Computed values

PBEsol ΔSCF on r²SCAN+rVV10 geometries run on hydroxylated w-ZnO(0001) with a bridging OH coverage of 5.6 nm⁻², Zn atom (bonded to 2 C, and to O and 2 Zn of the surface) of intact adsorbed ZnEt2, surface coverage 0.92 nm⁻² (remark: not checked against measurements; the slab has an unscreened polarization field; at best metastable, as a reacted form is lower; a bond of the surface opens) finished: Zn 2p3/2 CLS relative to Zn with 2 C neighbors in gaseous Zn(C2H5)2 = -3.26 eV